{"compound": "trigonal ordered Sn0.25Ge0.375Si0.375", "space_group": "P3m1", "system": "In at the Sn position (In(Sn)) (next to 1 Ge and 3 Si), 12.5% In doping", "method": "PBEsol", "calculated occupied-unoccupied gap [eV]": 0.000}
{"compound": "rhombohedral ordered SnS0.5Se0.5", "space_group": "R-3m", "system": "Br at the Se position (Br(Se)), 1/7 substitution", "method": "RPBE", "calculated occupied-unoccupied gap [eV]": 0.000}